Calculated properties

formula; space group; case; theory; remark; result
NbAg5; P4/mmm; -; DFT (r2SCAN); -; frequency of the lowest Γ-point optical mode (negative values denote imaginary frequencies) 51.68 cm-1
cubic Rh₃Ru; Pm3̄m; at the lattice parameters of Rh₃Co; DFT (PBEsol); without LO-TO splitting; maximum zone-center phonon frequency (no LO-TO splitting) 250 cm-1
ZnZrF6; R-3; -0.8% uniaxial strain along [0001]; DFT (PBEsol); -; calculated direct band gap 6.299 eV
tetragonal Mg₄InSn; P4/mmm; -; DFT (PBEsol); -; calculated bandgap 0.0 eV
SiGeS3Se; P1; -; r2SCAN+D3(BJ); doubtful; c 6.423 Å
BaZn; R-3m; -; DFT-LDA; -; N(E) within ~0.4 eV of EF 1.045 states/eV per atom
monoclinic Y₂CrN; C2/m; -; hybrid DFT (HSE06); -; cell volume per atom 21 Å3/atom
monoclinic Na₂TiCrTe₄; P2/m; -; DFT (PBEsol); -; compression modulus 39 GPa